Computed values

Calculations on Hf2Mn3Ir [R-3m] (uud state) with r2SCAN meta-GGA (remark: doubtful: it includes the strain energy of another functional's geometry) yield an energy relative to the parallel start of -136.4 meV per Mn atom.